Compound  Space group  Case  Functional  Remark  Substitution energy [eV]
2H-stannic sulfide  -  antimony incorporated on the tin sublattice, site fraction 1/9  PBE+D3  doubtful: it includes the strain energy of another functional's geometry  1.05
rhombohedral copper chromium disulfide (CuCrS2)  No. 160  palladium incorporated on the copper sublattice, site fraction 1/7  DFT-PBEsol  -  0.33
monoclinic Pt3Zn3Al2  No. 6  tin incorporated on the aluminum sublattice (12-fold site), site fraction 1/8  DFT (r2SCAN)  -  1.90
NiCuAl4  P3m1  Ge substituting for Al (next to 3 Ni), 1 in 16  PET-OMat-S (machine-learned potential)  -  0.48
tetragonal VIr3  No. 139  copper incorporated on the iridium sublattice (site 2 of 2), site fraction 1/24  DFT (r2SCAN)  doubtful  0.64
cubic Mg16ScAl12  No. 217  silver incorporated on the magnesium sublattice (16-fold site), site fraction 1/16  DFT (r2SCAN)  doubtful  0.14
cubic cobalt sulfoantimonide (CoSbS)  No. 198  phosphorus incorporated on the sulfur sublattice, site fraction 1/8  DFT (r2SCAN)  -  1.01
rhombohedral Zn3Al2S6  No. 146  chlorine incorporated on the sulfur sublattice (site 3 of 4), site fraction 1/18  DFT (r2SCAN)  -  1.77
HfSSe  P3m1  V substituting for Hf, 1 in 9  PET-OMat-S+D3(BJ) (machine-learned potential)  -  2.69
trigonal TiSiC2  No. 156  phosphorus incorporated on the carbon sublattice (next to 1 Si and 3 Ti), biaxially strained by -1.5% in the ordered crystal's own (0001) plane, 1 out of 16  DFT (LDA)  doubtful: it includes the strain energy of another functional's geometry  1.00
tetragonal TiWCo6  No. 123  zirconium incorporated on the titanium sublattice, site fraction 1/4  PET-MAD-S 1.6 (machine-learned potential)  -  0.62
rhombohedral Zn2GaAl3O8  No. 166  nitrogen incorporated on the oxygen sublattice (next to 2 Al, 1 Ga and 1 Zn), site fraction 1/16  SevenNet-0 (machine-learned potential)  -  5.03
hexagonal NbW3S8  No. 187  antimony incorporated on the sulfur sublattice (site 3 of 4), site fraction 1/24  DFT (LDA)  doubtful: it includes the strain energy of another functional's geometry  3.11
PbAs2O6  P-31m  Ge substituting for As, 1 in 6  DFT-PBE  doubtful: it includes the strain energy of another functional's geometry  -0.15
β-BaZn2As2  -  tellurium incorporated on the arsenic sublattice, site fraction 1/10  DFT (r2SCAN)  -  0.46
KNaTiF6  F-43m  Ba substituting for K, 1 in 4  LAK  doubtful: it includes the strain energy of another functional's geometry  -1.81